Calculated properties

## ReWSe₃Te in P3m1
r²SCAN+D3(BJ) results
density: 9.539 g/cm³
mean distance to the nearest neighbour: 2.551 Å
lattice constant a: 3.317 Å
lattice constant c: 13.42 Å
mean distance from the Re site to its 6 nearest neighbours: 2.613 Å

## Al6P3AsSb2 in P3m1
r²SCAN results
density: 3.348 g/cm³
mean distance to the nearest neighbour: 2.436 Å
lattice constant a: 4.056 Å
lattice constant c: 19.96 Å
mean distance from the Al site to its 4 nearest neighbours: 2.491 Å

## FeCo₄Mn in P3m1
r²SCAN results
density: 8.342 g/cm³
mean distance to the nearest neighbour: 2.489 Å
lattice constant a: 2.527 Å
lattice constant c: 12.47 Å
mean distance from the Mn site to its 12 nearest neighbours: 2.562 Å

## Rh₅Pt in P4/mmm
r²SCAN results
density: 14.05 g/cm³
mean distance to the nearest neighbour: 2.677 Å
lattice constant a: 2.701 Å
lattice constant c: 11.49 Å
mean distance from the Rh site to its 12 nearest neighbours: 2.697 Å